Calculated properties

## Ga2O3 (amorphous), O atom (bonded to 3 Ga at 1.84 to 2.20 Å), defect-free, quenched sample 5
DFT-r2SCAN results
remark: such values missed their lab check; a learned potential made the glass
NQCC C_Q for ¹⁷O: 4.64 MHz
EFG asymmetry parameter η: 0.33

## amorphous InGaZnO_x (In/Ga/Zn molar ratio 2/3/1), In atom (bonded to 6 O; 3.30 Å from the defect) at an O vacancy with one H 5.5 Å away (charge +1; as H on metal; the missing O was bonded to 1 In and 2 Ga; the metals nearest to the vacant site are Ga at 1.8 Å, Ga at 2.1 Å, In at 2.3 Å, Ga at 2.8 Å and Ga at 3.3 Å)
DFT-r2SCAN results
remark: such values missed their lab check, which had only other elements; a learned potential made the glass
quadrupole coupling constant C_Q of ¹¹⁵In: -246 MHz
EFG asymmetry parameter η: 0.32

## SiHBr2* dissociation to SiHBr* and Br* on Mo/Si-terminated t-MoSi2(110)
r²SCAN+rVV10//rev-vdW-DF2 results
remark: not checked against measurements
ΔE_rxn (species adsorbed separately): -0.25 eV

## the reaction HfH(cyclo[CCHCHCHCH])Cp(NH)* → HfH(cyclo[CCHCHCHCH])(Cp)* + NH* on Hf/N-terminated HfN(100)
harmonic transition-state theory on r²SCAN+rVV10//rev-vdW-DF2 results
remark: the same calculation in rev-vdW-DF2 missed its lab check on barriers
log10 kf(200 °C) in s⁻¹: -4.8
log10 kf(300 °C) in s⁻¹: -1.8
log10 kf(400 °C) in s⁻¹: 0.3
common logarithm of the rate constant of the back reaction in s⁻¹ per site, at 300 °C and unit coverages: 12.1

## clean Ru(10-10) single-crystal surface, ordered monolayer of the carboxylic acid C9H18O2 (R-COOH → RCOO* + ½ H2, R = octyl), 4.36 molecules per nm², 1 per cell
rev-vdW-DF2 results
remark: this kind of calculation missed its lab check; such changes were mostly too negative
change in work function after coating (Δφ): -1.41 eV

## initially bare (100) surface of NbN after N→O exchange of 1.3 per nm², removal of one surface atom as NO(g), 0.78 nm² cell
rev-vdW-DF2//r²SCAN+rVV10 results
remark: not checked against measurements; a rebuilt layer, which a real surface needn't reach; an upper bound
ΔE_removal at the most favorable site found, with any ligands drawn from the surface: 6.91 eV

## monoclinic (P21/c) HfO2 with La on 6.25% of the cation sites and Nb on 6.25% of the cation sites, clamped to the polar phase's (001) plane at 0% biaxial strain, in its own lowest orientation, one quasi-random Hf28La2Nb2O64 cell
r²SCAN+rVV10 results
remark: not checked against measurements
energy relative to the polar o-phase (Pca2_1) film: -17.7 meV per formula unit

## 4H-SiC (P63mc), Ag on Si's site, 4H polytype, charge 0, spin 3/2, on the hexagonal site of Si, about C3v symmetry, nucleus: C with 3 Si at 1.85 Å and 1 Ag at 2.15 Å, 2.15 Å from the atom with the most spin, mean of 4 alike
DD-PBE0 on HSE06 geometries results
¹³C Fermi contact term a: 12.9 MHz
dipolar ¹³C hyperfine coupling constant T (A∥ = a_iso + 2T): 12.4 MHz
Voronoi spin population of the atom: 0.425 electrons

## bixbyite scandium sesquioxide, diffusion of the Ga_Sc-v_Sc complex, path: the lowest for long-range travel, charge -3
DFT-r2SCAN results
remark: a rival form or path lies close; not checked against measurements
migration barrier at a hydrostatic volumetric strain of -1.5%: 2.194 eV
migration barrier at a hydrostatic volumetric strain of +1.5%: 2.273 eV
lowest migration barrier over all orientations under -2% biaxial strain in the (001) plane: 1.997 eV
lowest migration barrier over all orientations under +2% biaxial strain in the (001) plane: 2.176 eV
Em under [110] uniaxial stress at -1% strain (most favourable orientation): 2.165 eV
Em under [110] uniaxial stress at +1% strain (most favourable orientation): 2.222 eV

## gas-phase ligand exchange RhCl3 + Si(CH3)3(N(CH3)2) → Rh(N(CH3)2)Cl2 + SiCl(CH3)3
ωB97X-D3(BJ) results
Si–Cl internuclear separation for the new bond in the second-listed product: 2.08 angstrom
Si–Cl Mayer bond order in the second product (new bond): 1.09
Hirshfeld atomic charge of Si in the second reaction product: 0.39 e

## hydroxylated α-Al2O3(0001) with a bridging OH density of 15.3 nm⁻², band of the O-H stretch of hydrogen-bonded OH bonded to two Al (the 4th highest in wavenumber of 4 such; one mode per cell) at the reacting site after the step O-H* + (O)2HfCl2* → (O)3HfCl* + HCl (earlier: HfCl4 binds at O-H and loses Cl as HCl, then the grafted group loses Cl as HCl to another O-H), 1.4 nm² cell
rev-vdW-DF2 results
remark: not checked against measurements; the product may have lower forms
IR band intensity per simulation cell (electric field along the surface normal): 0.1 km/mol

## single tantalum adatom at an A-type step, with its square microfacet, on Rh(111)
RPBE results
remark: the adatom is metastable, as it's lower once it enters or rearranges the surface
E_step − E_terrace (adatom at the lower step edge): -1.082 eV